Simulation summary

Q: What does HSE06 give for C<sub>10</sub>H<sub>11</sub>Br<sub>3</sub>N<sub>4</sub>NiO [P-1]?
A: The calculated direct band gap is 3.72 eV.